Calculated properties

MgZrO<sub>3</sub> (space group R-3, no. 148) by r2SCAN+rVV10 => calculated E<sub>g</sub> 5.08 eV
ZrMnIr (space group Imma, no. 74) by r²SCAN => shear elastic modulus 96 GPa, modulus of elasticity 245 GPa